DFT results

low-density a-InGaZnO₄ (5.24 g/cm³) with interstitial H, sample #1, 168 atoms
functional: HSE06 + transition-state theory with r²SCAN prefactors
remark: a learned potential made the glass; the activation energy is too high, to judge by measurements
log10 D (cm²/s) at 100 °C, q = +1: -17.5
log10 D (cm²/s) at 200 °C, q = +1: -14.1
log10 D (cm²/s) at 300 °C, q = +1: -11.8
log10 D (cm²/s) at 400 °C, q = +1: -10.3

α-quartz SiO₂ [P3₂21, #154], Au replacing Si (AuSi), charge +1, spin 1, about C1 symmetry, nucleus: Si with 4 O at 1.60 to 1.67 Å, 3.2 Å from the atom with the most spin, mean of 2 alike
functional: r²SCAN on HSE06 geometries
remark: the isotropic part lacks core polarization
isotropic ²⁹Si hyperfine parameter A_iso: 7.17 MHz
axial spin-dipolar term b of the ²⁹Si A-tensor (A∥ = a_iso + 2b): -0.21 MHz

pre-reaction complex of the gas-phase silylation RhCl(CO)₂ + Si₂H₆ → Rh(SiH₃)(CO)₂ + SiH₃Cl, spin singlet
functional: PBE0-D3(BJ)//ωB97X-D3(BJ)
remark: not checked against measurements
H − H(separated reactants) at 298 K: -92.3 kJ/mol

elementary step MoOCl₄(ads) + H(ads) → MoOCl₃(ads) + HCl(ads) on tetragonal MoSi₂(112) with Si termination
functional: RPBE//rev-vdW-DF2
remark: this method puts whole depositions too far uphill; the surface itself rearranges
ΔEr (each adsorbed species calculated separately): 0.65 eV

DB_Si (Ge2Si back-bond configuration) near the Si₀.₇₅Ge₀.₂₅(001)/SiO₂/HfO₂ interface (Si₀.₇₅Ge₀.₂₅ at the in-plane lattice constant of Si), 0.6 Å into the Si0.75Ge0.25 from interface 4, the lower (001) face of Si0.75Ge0.25 against SiO2, total charge 0, reaction: Si-H + H′2 → Si-H′ + HH′
functional: RPBE + transition-state theory with a kT/h prefactor
remark: one path at one site in one model; the same calculation in HSE06 missed its lab check
log10 of the zero-point-energy-corrected forward reaction frequency in Hz (s⁻¹) at 125 °C: -16.3
log10 of the zero-point-energy-corrected forward reaction frequency in Hz (s⁻¹) at 400 °C: -4.1
log10 of the reverse-reaction rate per second with zero-point vibrational energy correction, 125 °C: -16.2
log10 of the reverse-reaction rate per second with zero-point vibrational energy correction, 400 °C: -4.1

breakdown of CHCHCCHCHC already adsorbed on tungsten (110) into CCHCHC* and C₂H₂*
functional: optB88-vdW//rev-vdW-DF2
remark: not checked against measurements
ΔEr (each adsorbed species calculated separately): -1.13 eV

Cu_2 cluster on 1L-MoSe₂, no reaction with the surface
functional: HSE06+D3(BJ)//r²SCAN+rVV10
remark: the same calculation in r2SCAN+rVV10 missed its lab check
energy of the heaped or upright form less the flat-lying form: 0.03 eV

homogeneous gas reaction ScCl₃ + SiH₃ → ScCl₂ + SiH₃Cl (abstraction route)
functional: ωB97X-D3(BJ)
q_Sc (Hirshfeld, product 1): 0.66 e
distance between the newly bonded Si and Cl atoms in the second product: 2.05 angstrom
Si-Cl Mayer BO (bond formed, product 2): 1.13
Si Hirshfeld charge (product 2): 0.34 e

hydroxyl-covered (0001) face of alpha-Al₂O₃ bearing 15.3 bridged OH groups per square nanometre, Mo atom (in F4HMoO; bonded to 4 F and O, and to O of the surface) of the adsorbed product of the step O-MoF5* + H2O → O-MoF4(OH)* + HF (earlier: MoF6 binds at O-H and loses F as HF), surface coverage 0.73 nm⁻²
functional: r²SCAN+rVV10
remark: the product may have lower forms
smallest bonded Mo–F distance: 1.84 angstrom
longest Mo–F bond length: 1.90 angstrom
d_Mo-O: 1.93 angstrom
length of the Mo-O bond to the substrate: 1.75 angstrom
height above the topmost non-hydrogen atom of the adsorbate-free surface: 2.3 angstrom

porous organosilicate glass (SiCOH) with a CH3:Si ratio of 2:3 (Si₂₇C₁₈O₄₅H₅₄ model), reaction Si-O + H2 → Si-H + H-O of one molecule with one Si-O bond, attack at the Si of one SiO4 unit, 1.61 Å bond taken as typical, leaving O shared by 2 Si with a bridging angle of 143°
functional: r²SCAN+rVV10
remark: not checked against measurements; the glass is a bond-switching model
relative energy ΔE of the reactant complex (free gas + empty glass = 0): -0.06 eV

Ru atom inserted into amorphous Si₃N₄, averaged over the lowest-energy site in each cell
functional: DFT-r2SCAN
remark: not checked against measurements; a learned potential made the glass; the guest binds to a flaw of the glass in some cells; charge or spin leaves the guest in some cells; inside a band
(3+/4+) defect level above the top of the valence band: -0.90 eV

substitutional V on the Mo site in freestanding monolayer 2H-MoS₂
functional: DFT-HSE06
remark: a hybrid suits the metal reservoir poorly; not checked against measurements
neutral formation energy from bcc V and bcc Mo: 0.28 eV